Within DFT-HSE06, Cs₂ScI₅ (space group P4/mmm, tetragonal) is found to have a calculated smallest direct gap of 3.141 eV, a Hill shear modulus of 3.29 GPa, a Hill Young's modulus EH of 8.64 GPa, a single-crystal elastic constant C11 of 14.15 GPa, a single-crystal elastic constant C12 of 1.13 GPa and a single-crystal elastic constant C13 of 3.48 GPa.